r2SCAN on r2SCAN+rVV10 geometries run on SiO2 (amorphous, 4.1 surface OH per nm²), C atom (in C3H7AlO; bonded to 3 H and C; one of 2 alike) of the adsorbed product of the step O-H* + O-AlMe(OiPr)* → (O)2Al(OiPr)* + CH4 (earlier: AlMe2(OiPr) monomer binds at O-H and loses Me as CH4), surface concentration Γ = 0.69 nm⁻² (remark: one small patch, and a learned potential made the glass; the surface is metastable, as it has a lower form; the product may have lower forms) finished: Q_Bader of C (ground state) = 0.03 e, Bader charge of C with the core hole (hole charge included) = -1.12 e, ΔN_Bader of the adsorbate (core-hole state minus ground state, overestimates charge transfer) = 0.06, range of initial-state C 1s core-level shifts among like atoms (max − min) = 0.26 eV